With LDA, we obtain for Ba2TiNbTe6 (P-3m1, no. 164) a calculated band gap of 0.00 eV.
Calculations on Zr3C2 (P63/mmc) (on the lattice of Ti3C2) with r²SCAN yield a calculated band gap of 0.00 eV.
With PBE0@PBE, we obtain for AgAuClI (Pmm2) a calculated band gap of 1.71 eV.
With PBE+D3(BJ), we obtain for NbW3S8 (Pmm2, no. 25) (P = 8 GPa) a calculated band gap of 0.00 eV.
Calculations on HfTaSi4 (F222, no. 22) with GGA-PBE yield a calculated band gap of 0.00 eV.
With HSE06, we obtain for hexagonal lanthanum(III) oxide a calculated band gap of 5.34 eV. Experiment gives it a band gap of 5.8 eV (hexagonal).
Calculations on Pb3Zr2TiO9 (Amm2, no. 38) (-1.5% equibiaxial strain in (100)) with r2SCAN0 (remark: doubtful: the step to a band edge, which was taken from another method's bands, may not hold here) yield a calculated band gap of 4.95 eV.
Calculations on ZnTe5 (Pmna, no. 53) with GGA-PBEsol yield a calculated band gap of 0.00 eV.
Calculations on MgCdHf2O6 (R3) with GGA-PBE yield a calculated band gap of 3.49 eV.
With LDA, we obtain for Cd4SeTe3 (Pmm2, no. 25) a calculated band gap of 0.25 eV.
With HSE06@PBE, we obtain for antimony(III) selenide (Pnma, no. 62) (-1.5% strain along the [001] axis, no transverse cell relaxation) a calculated band gap of 1.11 eV. When unstrained Sb2Se3 (orthorhombic, Pnma) is measured, the band gap is 1.2 eV (0 K, approximate).
Calculations on InLiTe (Pnma, no. 62) with LDA yield a calculated band gap of 0.55 eV.